DFT results

amorphous 3:1:1 indium-gallium-zinc oxide, O atom (neighbours In at 2.01 Å (which has 4 O), In at 2.14 Å (5 O), In at 2.24 Å (6 O); 2.52 Å from the defect) at an O vacancy (charge 0; the missing O was bonded to 2 In and 1 Ga; nearest metals In at 1.6 Å, Ga at 1.7 Å, In at 2.2 Å, In at 3.1 Å and Zn at 3.5 Å) by r²SCAN with half a core hole (remark: such values missed their lab check; a learned potential made the glass) → O K-edge absorption onset shift relative to the same atom without the defect -0.31 eV, change in oxygen K-edge X-ray absorption centroid energy from that of the same atom without the defect -0.38 eV
amorphous In-Zn oxide (In:Zn = 1:5), O atom (neighbours Zn at 1.94 Å (which has 3 O), Zn at 1.98 Å (4 O), Zn at 2.05 Å (4 O), Zn at 2.25 Å (3 O); 2.91 Å from the defect) at an O vacancy (charge 0; the missing O was bonded to 1 In and 3 Zn; nearest metals Zn at 1.5 Å, Zn at 2.0 Å, Zn at 2.4 Å, In at 2.5 Å and Zn at 3.1 Å) by LAK with a full core hole on r²SCAN geometries (remark: such values missed their lab check; a learned potential made the glass) → O K-edge absorption onset shift relative to the same atom without the defect -0.76 eV, change in oxygen K-edge X-ray absorption centroid energy from that of the same atom without the defect -0.30 eV
amorphous Ga-Zn mixed oxide with a molar Ga-to-Zn ratio of 5:1, O atom (of a hydroxyl; neighbours Ga at 2.06 Å (which has 6 O), Zn at 2.07 Å (4 O), Ga at 2.25 Å (5 O); H at 0.971 Å; 0.97 Å from the defect) at interstitial H (charge +1; as a hydroxyl; nearest metals Ga at 2.3 Å, Zn at 2.3 Å, Ga at 2.6 Å, Ga at 2.7 Å and Ga at 2.8 Å) by LAK with a full core hole on r²SCAN geometries (remark: such values missed their lab check; a learned potential made the glass; includes a lasting rearrangement of the glass) → O K-edge absorption onset shift relative to the same atom without the defect 0.99 eV, change in oxygen K-edge X-ray absorption centroid energy from that of the same atom without the defect 0.73 eV
a-InGaZnO4 at a low density of 5.53 g/cm³, O atom (neighbours Ga at 1.87 Å (which has 4 O), Zn at 1.89 Å (4 O), In at 2.06 Å (5 O); 3.23 Å from the defect) at an O vacancy (charge 0; the missing O was bonded to 1 Ga and 3 Zn; nearest metals Zn at 1.7 Å, Ga at 1.8 Å, Zn at 2.2 Å, Zn at 3.3 Å and Zn at 3.5 Å) by r²SCAN with half a core hole (remark: such values missed their lab check; a learned potential made the glass) → O K-edge absorption onset shift relative to the same atom without the defect -0.86 eV, change in oxygen K-edge X-ray absorption centroid energy from that of the same atom without the defect 0.11 eV
amorphous 2:3:1 indium-gallium-zinc oxide, O atom (of those within 4 Å) whose 1s level changes most at an O vacancy (charge 0) by LAK with a full core hole on r²SCAN geometries (remark: such values missed their lab check; a learned potential made the glass; some sites may ionize in a larger cell; some sites include a lasting rearrangement of the glass) → mean change in the oxygen K-edge X-ray absorption onset energy of the same atom on introducing the defect (32 sites) -0.24 eV, shift in the O K-edge onset energy relative to the same atom in the defect-free structure, lowest value among 32 sites -1.20 eV, O K-edge XANES onset shift vs. the same atom without the defect (max of 32 sites) 0.54 eV, O K-edge NEXAFS onset shift scatter (1σ, N = 32 sites) 0.41 eV, E_onset(defect) − E_onset(defect-free) for the O K edge of the same atom, averaged over the 6 sites bound to 2 In and 1 Ga -0.39 eV, ΔE_onset(O K-edge), defect minus pristine at the same atom, mean of 3 sites bonded to 2 In, 1 Ga and 1 Zn 0.20 eV
amorphous In-Ga mixed oxide with a molar In-to-Ga ratio of 1:1, O atom (of a hydroxyl; neighbours Ga at 1.87 Å (which has 4 O), In at 2.16 Å (5 O); H at 0.996 Å; 1.0 Å from the defect) at interstitial H (charge +1; as a hydroxyl; nearest metals Ga at 2.3 Å, Ga at 2.5 Å, In at 2.7 Å, In at 2.8 Å and Ga at 3.3 Å) by r²SCAN with a full core hole (remark: such values missed their lab check; a learned potential made the glass; includes a lasting rearrangement of the glass) → O K-edge absorption onset shift relative to the same atom without the defect 1.58 eV, change in oxygen K-edge X-ray absorption centroid energy from that of the same atom without the defect 1.19 eV
amorphous In-Ga-Zn oxide (In:Ga:Zn = 2:1:2), O atom (neighbours Ga at 1.88 Å (which has 4 O), In at 2.06 Å (5 O), In at 2.30 Å (6 O); 2.24 Å from the defect) at an O vacancy (charge +2; the missing O was bonded to 2 In and 1 Ga; nearest metals Ga at 2.0 Å, In at 2.2 Å, In at 2.5 Å, Ga at 3.3 Å and Zn at 3.6 Å) by LAK with a full core hole on r²SCAN geometries (remark: such values missed their lab check; a learned potential made the glass; includes a lasting rearrangement of the glass) → O K-edge absorption onset shift relative to the same atom without the defect -0.73 eV, change in oxygen K-edge X-ray absorption centroid energy from that of the same atom without the defect 0.14 eV
amorphous Ga-Zn mixed oxide with a molar Ga-to-Zn ratio of 1:1, O atom (of a hydroxyl; neighbours Ga at 1.85 Å (which has 4 O), Zn at 1.97 Å (4 O); H at 0.971 Å; 0.97 Å from the defect) at interstitial H (charge +1; as a hydroxyl; nearest metals Ga at 2.4 Å, Zn at 2.6 Å, Ga at 2.7 Å, Zn at 2.9 Å and Ga at 3.1 Å) by LAK with a full core hole on r²SCAN geometries (remark: such values missed their lab check; a learned potential made the glass) → O K-edge absorption onset shift relative to the same atom without the defect 2.10 eV, change in oxygen K-edge X-ray absorption centroid energy from that of the same atom without the defect 0.73 eV
amorphous In-Zn oxide (In:Zn = 2:1), O atom (of those within 4 Å) whose 1s level changes most at an O vacancy (charge +2) by r²SCAN with half a core hole (remark: such values missed their lab check; a learned potential made the glass; some sites aren't minima in HSE06; some sites include a lasting rearrangement of the glass) → O K-edge XAS onset shift versus the same atom in the defect-free cell, averaged over 4 sites with 3 In neighbours -0.27 eV, E_onset(defect) − E_onset(defect-free) for the O K edge of the same atom, averaged over the 9 sites bound to 3 In and 1 Zn -0.23 eV, O K-edge XAS onset shift versus the same atom in the defect-free cell, averaged over 12 sites with 4 In neighbours -0.34 eV, shift in the centre of gravity of the O K-edge absorption with respect to the same atom in the absence of the defect, mean across 35 sites -0.19 eV, shift of the intensity-weighted mean energy of the oxygen K-edge absorption from the same atom's defect-free value, minimum over 35 sites -0.88 eV, ΔE_centroid (O K-edge XAS, same atom with defect minus without, max over 35 sites) 0.39 eV
amorphous In-Ga oxide (In:Ga = 1:5), O atom (neighbours Ga at 1.87 Å (which has 4 O), Ga at 1.90 Å (4 O), Ga at 2.03 Å (4 O); 2.38 Å from the defect) at an O vacancy (charge 0; the missing O was bonded to 1 In and 2 Ga; nearest metals Ga at 1.4 Å, In at 1.7 Å, Ga at 2.6 Å, Ga at 3.5 Å and Ga at 3.5 Å) by r²SCAN with half a core hole (remark: such values missed their lab check; a learned potential made the glass; includes a lasting rearrangement of the glass) → O K-edge absorption onset shift relative to the same atom without the defect -0.24 eV, change in oxygen K-edge X-ray absorption centroid energy from that of the same atom without the defect -0.02 eV
amorphous In-Zn oxide (In:Zn = 1:1), O atom (of a hydroxyl; neighbours In at 2.08 Å (which has 5 O), In at 2.32 Å (6 O), In at 2.39 Å (6 O); H at 1.013 Å; 1.01 Å from the defect) at interstitial H (charge +1; as a hydroxyl; nearest metals Zn at 2.5 Å, In at 2.6 Å, In at 2.6 Å, In at 2.7 Å and In at 3.1 Å) by r²SCAN with half a core hole (remark: such values missed their lab check; a learned potential made the glass; includes a lasting rearrangement of the glass) → O K-edge absorption onset shift relative to the same atom without the defect 1.84 eV, change in oxygen K-edge X-ray absorption centroid energy from that of the same atom without the defect 1.77 eV
amorphous In-Ga mixed oxide with a molar In-to-Ga ratio of 1:2, O atom (neighbours Ga at 1.88 Å (which has 5 O), Ga at 2.02 Å (6 O), In at 2.17 Å (6 O), In at 2.33 Å (6 O); 2.68 Å from the defect) at an O vacancy (charge +2; the missing O was bonded to 1 In and 2 Ga; nearest metals Ga at 2.1 Å, In at 2.1 Å, Ga at 2.2 Å, Ga at 2.6 Å and Ga at 3.4 Å) by r²SCAN with a full core hole (remark: such values missed their lab check; a learned potential made the glass; includes a lasting rearrangement of the glass) → O K-edge absorption onset shift relative to the same atom without the defect 0.03 eV, change in oxygen K-edge X-ray absorption centroid energy from that of the same atom without the defect -0.35 eV